Calculated properties

## gaseous AlMe(OH2), name: aqua(methyl)aluminium
PBE0-D3(BJ)//ωB97X-D3(BJ) results
remark: not checked against measurements; more diffuse functions might bind the anion more; the ion is at best metastable; a dipole-bound anion wouldn't show in this basis
adiabatic EA (anion relaxes to weakly associated fragments): 0.16 eV

## bare (0001) face of ruthenium, inhibitor layer of hexamethyldisilazane (bound by SiMe3(NHSiMe3) → Si2C6H18N* + ½ H2), 1.57 nm² supercell
r²SCAN+rVV10 results
remark: this method missed its lab check on layers' densities and losses
differential adsorption reaction energy per molecule, 0 → 0.6 molecules/nm² (negative = exothermic): -1.51 eV
differential adsorption reaction energy per molecule, 0.6 → 1.3 molecules/nm² (negative = exothermic): -1.23 eV
differential adsorption reaction energy per molecule, 1.3 → 1.9 molecules/nm² (negative = exothermic): -1.12 eV

## wurtzite-phase Al0.67Sc0.33N (0001) layer between two grounded Al-terminated RuAl (001) contacts, 8 cation planes thick, ordered alloy with zigzag chains of the rarer cation, CsCl-type RuAl strained to fit the film, abrupt single-domain model, at the interface that the polarization points away from
r²SCAN+rVV10 results
remark: not checked against measurements; the electrode is strained by up to 5.5%
areal density of N(film)–Al(electrode) contacts: 10.9 per nm²
min. contact length (film N to electrode Al): 1.89 Å
⟨d⟩ of N(film)–Al(electrode) contacts: 1.98 Å
areal density of Al(film)–Al(electrode) contacts: 4.8 per nm²
length of the closest film–electrode Al···Al contact: 2.84 Å
mean interfacial contact distance d(Al–Al) between film and electrode: 2.85 Å

## one Ag atom adsorbed on the Ta-terminated side of a clean θ-TaN(0001) slab
RPBE results
remark: the same calculation in r2SCAN+rVV10 missed its lab check on barriers
activation energy for adatom hopping along the easiest direction: 0.115 eV

## α-cristobalite SiO2(101) with 4.9 NH2 per nm², band of the symmetric N-H stretch of weakly hydrogen-bonded NH2 bonded to Si (the lower in wavenumber of 2 such; 4 modes per cell) at the reacting site before the step N-H* + HfCl4 → N-HfCl3* + HCl, 1.6 nm² cell
HSE06-D3(BJ) results
remark: one of several forms of this termination
mean length of the bonds involved in the stretch: 1.015 Å

## Si3H8* → SiH3SiH2* + SiH3* on the Si-terminated C49-TiSi2(021) surface (a < c < b)
rev-vdW-DF2 results
remark: not checked against measurements; an adsorbate has partly split
reaction energy at infinite separation of the adsorbed species: -1.17 eV

## (111) surface of L1_2 Al3Lu with one C adatom per cell, surface unit cell of area 120 Å²
r2SCAN results
d_Al-C (mean, added atom–substrate bonds): 1.99 Å
d_Lu-C (mean, added atom–substrate bonds): 2.52 Å

## Si(100)-(2×1):OH,H (one pair per dimer, OH confined to one side of the dimer row), reaction BuSH → SBu* + H* (by S-H scission, opening one of the surface's Si-Si bonds; BuSH = butanethiol), 1.18 nm² slab cell, gas phase at 10 Pa
transition-state theory on optB88-vdW//r²SCAN+rVV10 results
remark: r2SCAN+rVV10 missed its lab check on sticking probabilities; the product can fall back, so it assumes a further step that takes 1 s; with estimated vibrations
log10 of the site-normalized net reaction rate in s⁻¹ at 150 °C, with competing channels neglected: -12.4
log10 of the site-normalized net reaction rate in s⁻¹ at 250 °C, with competing channels neglected: -10.6
log10 of the site-normalized net reaction rate in s⁻¹ at 350 °C, with competing channels neglected: -10.9
log10 of the site-normalized net reaction rate in s⁻¹ at 450 °C, with competing channels neglected: -11.5